DFT results

formula	space group	method	result
KLiNpBr6	P-31c	r²SCAN+U	Np spin moment magnitude (with SOC) 2.84 μB; net spin moment with SOC 2.88 μB per formula unit
C10H10Cl2N6O2Zn	P21/m	r²SCAN+rVV10	energy above the convex hull 194 meV per atom; cohesive energy per atom 4.80 eV atom⁻¹; density 1.93 g/cm³
Sn3Pd12Ti	#123	r²SCAN	ε′(633 nm) -5.4; optical dielectric constant (imaginary part, 633 nm) 38
Al3ZnSc4	#166	r²SCAN	electronic density of states at the Fermi level N(E_F) 0.43 per eV per atom